Simulation summary

According to PBEsol ΔSCF on r2SCAN geometries, Sc on Al's site next to interstitial H in wurtzite AlN (P63mc) (charge +1, atom: Al with 4 N at 1.85 to 1.96 Å, 2.0 Å from the defect) (remark: such values missed their lab check, which had only other elements) has a core-level Al 2p binding-energy shift (relative to the perfect crystal) of 0.83 eV.
At the r2SCAN ΔSCF level, an Al atom (bonded to 1 O at 1.85 Å and 6 Ti at 2.73 to 2.85 Å; bonded to the added O; 0.3 Å into the electrode from the electrode's outer plane) at interstitial O (1.2 Å outside the electrode's outer plane) in a stack of HfO₂ (amorphous) contacted on both sides by Ti₃AlC(001) (remark: atoms' shifts narrowly missed their lab check; one small model of the interface; includes a wider rearrangement of the stack; the stack's own moments are left out; the frozen core made Al's shifts 12% off in test molecules) shows a core-level Al 2p binding-energy shift (relative to the same atom without the defect) of 0.65 eV.
According to r2SCAN ΔSCF on HSE06 geometries, an Al atom (bonded to 3 O at 1.75 to 1.77 Å and 1 N at 1.88 Å; bonded to the added N; 1.8 Å into the amorphous Al2O3 from the interface) at an O vacancy with 2 N in place of 2 O beside it (charge +3; spin moment 1 μB; 0.5 Å into the amorphous Al2O3 from the interface) in a stack of Al₂O₃ on InGaZnO₄ (both amorphous) (remark: atoms' shifts narrowly missed their lab check; one small model of the interface; the mean of any spin-split line; includes a wider rearrangement of the stack; an unsure alignment; atoms move off their sites; the frozen core made Al's shifts 12% off in test molecules) has a core-level Al 2p binding-energy shift (relative to the mean line inside the amorphous Al2O3 without the defect) of 0.56 eV.
According to PBEsol ΔSCF on r2SCAN geometries, a vanadium-for-Al substitution in rhombohedral lanthanum aluminate (charge +2, atom: Al with 6 O at 1.87 to 1.98 Å, 3.8 Å from the defect) (remark: such values missed their lab check, which had only other elements) has a core-level Al 2p binding-energy shift (relative to the perfect crystal) of 0.25 eV.